We ran HSE06 on BiCu4Rh3(SO4)8 in C2/m and found that its heat of formation is -1.2 eV per atom. We ran HSE06+D3 on GaTmS3 in Ama2 and found that its heat of formation is -1.6 eV per atom. We ran HSE06 on Ga2SrTe4 in Cccm and found that its heat of formation is -0.9 eV per atom. When ditin trioxide in R-3 is calculated with r2SCAN+rVV10, the heat of formation is -1.7 eV per atom. We ran r2SCAN on Ga3O3N in Imm2 and found that its heat of formation is -1.6 eV per atom. When Sr4Mg3CdCo4P8O32 in P1 is calculated with r2SCAN+U, the heat of formation is -2.7 eV per atom. We ran PBEsol on CeRu4Sb12 in Im-3 and found that its heat of formation is -0.3 eV per atom. When Ga4Ti2Y in I4/mmm is calculated with r2SCAN+rVV10, the heat of formation is -0.6 eV per atom.